Calculations on NV⁻ in 3C-SiC with side C and back C at (+2, +2, 0)% strain with r2SCAN energies of spin-polarised determinants yield an E_singlet − E_triplet of 0.054 eV.
With r²SCAN, we obtain for ZrTi2Ge in P4/mmm a ρ_calc of 5.96 g/cm^3, a decomposition energy (negative if stable) of 17 meV per atom, a cohesion energy of 5.34 eV per atom and a N(EF) of 0.66 per eV per atom.
Calculations on HfPdS4 in P-3m1 with r2SCAN+rVV10 yield a ρ_calc of 5.56 g/cm^3, a decomposition energy (negative if stable) of 70 meV per atom and a cohesion energy of 4.92 eV per atom.
With r2SCAN+rVV10, we obtain for orthorhombic perovskite SrCsCl3 a STH binding energy of 1.17 eV and a self-trapped hole level depth of 3.14 eV.